Calculations on a Ga atom (bonded to 4 O; 3.74 Å from the defect) at interstitial H (charge -1; as H on metal; nearest metals Zn at 1.7 Å, Zn at 1.7 Å, In at 2.6 Å, Ga at 3.3 Å and Zn at 3.3 Å) in amorphous-phase InGaZnO4 with r2SCAN (remark: such values missed their lab check; a learned potential made the glass; usually not the lowest form at this charge) yield a nuclear quadrupole coupling constant C_Q of ⁷¹Ga of 8.5 MHz and a η (EFG) of 0.82.